First-principles data

HSE06+D3(BJ) predicts that monoclinic BiSb3Te6 (Cm) (remark: doubtful: it includes the strain energy of another functional's geometry) has an E_mix (ref. Sb2Te3 and Bi2Te3, both P-3m1) of 1.552 meV/atom. vdW-DF2 predicts that BiSbTe3 (C2/m) has an E_mix (ref. Sb2Te3 and Bi2Te3, both P-3m1) of 0.87 meV/atom.